Simulation summary

Si(110), with one H on each top Si atom, after replacing 9.6 H per nm² by Br, removal of one surface atom as SiBr4(g), 1.25 nm² cell / HSE06//r2SCAN+rVV10 (remark: not checked against measurements; a rebuilt layer, which a real surface needn't reach; an upper bound) / removal energy (at the easiest site found, with any ligands taken from the surface) 3.25 eV